Calculated properties

Crystal & Space group & Method & Remark & net spin moment [Bohr magnetons per atom] \\
\hline
Ba3NaSbSi & Pmn21, no. 31 & r²SCAN+rVV10 & - & 0.00 \\
CaLa2Bi3 & Immm & r²SCAN+rVV10 & - & 0.00 \\
Cs2GaSb4Zn3 & C222, no. 21 & r²SCAN+rVV10 & - & 0.00 \\
NaCaBO3 & P-62m & DFT-r2SCAN & - & 0.00 \\
GaRe2 & P63/mmc, no. 194 & DFT-r2SCAN & - & 0.00 \\
Y3NiGa5 & P-62m & DFT-r2SCAN & - & 0.00 \\
O6PaRe & R-3, no. 148 & DFT-r2SCAN & - & 0.00 \\
NaTaTe2 & P63/mmc, no. 194 & HSE06+D3 & - & 0.00 \\
FeKSSe & C2/m, no. 12 & DFT-r2SCAN & - & 0.00 \\
CuSbTi & Cmcm, no. 63 & r²SCAN+rVV10 & - & 0.00 \\
B4MgRh & Cmmm, no. 65 & DFT-r2SCAN & - & 0.00 \\
BaMgSi & P4/nmm, no. 129 & DFT-r2SCAN & - & 0.00 \\
B3LaN4 & P-6m2, no. 187 & DFT-r2SCAN & - & 0.00 \\
Cl4Hg3Se2Zn & Cmc21, no. 36 & DFT-r2SCAN & - & 0.00 \\
CdGa2Pt3 & P6/mmm, no. 191 & DFT-r2SCAN & - & 0.00 \\
CdPb4Te5 & R-3m, no. 166 & r²SCAN+rVV10 & - & 0.00 \\
(NO2)BF4 & R3m & optB86b-vdW & - & 0.00 \\
AcSTe3 & P21/m, no. 11 & r²SCAN+rVV10 & - & 0.00 \\
HMn2Pd & I-4m2, no. 119 & DFT-r2SCAN & the magnetic order is undecided & 2.04 \\
Ti2SnAs & P-6m2 & DFT-r2SCAN & - & 0.00 \\
CsBaIrH6 & P63mc & DFT-r2SCAN & - & 0.00 \\
KPtTl & F-43m, no. 216 & DFT-r2SCAN & - & 0.00 \\
BeSiTh & P-6m2, no. 187 & DFT-PBEsol & - & 0.00 \\
AsBCd2F4 & I-42d, no. 122 & r²SCAN+rVV10 & - & 0.00 \\
Al3Hf5 & I4/mcm, no. 140 & DFT-PBEsol & - & 0.00 \\
K2SnTe3 & Cmc21, no. 36 & r²SCAN+rVV10 & - & 0.00 \\
Bi2SeCl & R-3m & r²SCAN+rVV10 & - & 0.00 \\
Ba2H6Pt & Fm-3m, no. 225 & DFT-r2SCAN & - & 0.00 \\
Al5O12Pr3 & Ia-3d, no. 230 & DFT-r2SCAN & 4f moments left out & 0.00 \\
PRhS & P213, no. 198 & DFT-r2SCAN & - & 0.00 \\
NaLuTi2O6 & Pmn21 & DFT-r2SCAN & - & 0.00 \\
GeRh2Zn & Fm-3m, no. 225 & DFT-r2SCAN & - & 0.00 \\